r2SCAN+rVV10 predicts that PdRh₂Se₄ (Fd3̄m) has a formation energy of -0.47 eV/atom. r2SCAN+rVV10 gives InWO₄ (P1̄) a formation energy of -2.09 eV/atom. r²SCAN gives Ga2Al3O8 (C2/m) a formation energy of -2.62 eV/atom. r2SCAN+rVV10 predicts that TiNbSe₅ (P1̄) has a formation energy of -0.99 eV/atom.